Computed values

| formula | space group | system | functional | minimum optical phonon frequency ω_min at the Γ point (imaginary modes negative) [cm-1] |
|---|---|---|---|---|
| Br2Mn | - | two-dimensional crystal, +1% biaxial strain in its plane | GGA-PBEsol | 86.56 |
| O4RuTa | Cmmm | - | PET-OMat-S (machine-learned potential) | 32.29 |